Simulation summary

ordered Ba0.5Sr0.5 (P6_3/mmc, hexagonal) by r2SCAN+SOC → density of states within about 0.4 eV of the Fermi level 1.481 states/eV per atom
ordered InTe0.5Se0.5 (Cm, monoclinic), antimony substituting for selenium, sublattice concentration 1/9 by r2SCAN+D3(BJ) → lattice constant a 11.83 Å, lattice constant b 4.284 Å, lattice constant c 5.042 Å, mean distance from the doped site to its 3 nearest neighbours 2.881 Å, change in volume per atom 0.999 %
InGa3Al8As12 (Cm, monoclinic) by DFT (LDA) (remark: doubtful: it includes the strain energy of another functional's geometry) → energy of mixing from InAl2As3 and GaAl2As3 in the Imm2 structure 1.942 meV/atom
MgY2S3 (P-3m1, trigonal) by DFT (LDA) (remark: doubtful) → density of states within about 0.2 eV of the Fermi level 0.256 states/eV per atom
NbRh5Si (P4/mmm, tetragonal), gold substituting for rhodium (11-fold site), sublattice concentration 1/20 by BEEF-vdW (remark: doubtful: it includes the strain energy of another functional's geometry) → substitution energy 0.64 eV
SrCa3Zn (Cm, monoclinic) by HSE12s → density of states within about 0.2 eV of the Fermi level 0.965 states/eV per atom
SrYSb (I4/mmm), (100) surface, 9.5 Å film by DFT-PBEsol → work function 3.05 eV
Mn2IrGa (P4/mmm), Zn substituting for Ga, 1 in 8 by DFT-PBEsol (remark: not the ground state) → net spin moment of the cell 40.78 μB, largest spin moment on one atom 2.451 μB
Ti6C2O (P42/mnm), (001) surface, 9.2 Å film by rMS-RPBEl → density of states within about 0.2 eV of the Fermi level 0.788 states/eV per atom
AlB3P4 (R3m, rhombohedral) by AM05 → theoretical gap between filled and empty levels 0.000 eV
Ti3AsSe3 (P63/m), (0001) surface, 7.0 Å film by DFT-r2SCAN → mean distance to the nearest neighbour 2.457 Å, distance between the film's outermost nuclei 6.166 Å, shortest distance between two atoms 2.419 Å
double perovskite Sr2InReO6(0 1 0) surface, 8.6 Å thick by DFT-HSE06 → net moment 0.20 μB/atom